With PBEsol ΔSCF on r2SCAN+rVV10 geometries, we obtain for a surface Ga atom (bonded to 4 O, and to O of the adsorbate; 1.1 Å below the adsorbate-free surface's top heavy atom) beside the adsorbed product of the step O-WF5* + H2O → O-WF4(OH)* + HF (earlier: WF6 binds at O-H and loses F as HF) on amorphous InGaZnO4 with 6.9 OH per nm² (coverage 0.86 per nm²) (remark: its lab check passed, but had no case like this; one small patch, and a learned potential made the glass; the surface is metastable, as it has a lower form; the product may have lower forms) a core-level Ga 2p3/2 binding-energy shift (relative to the substrate's own line) of 0.60 eV.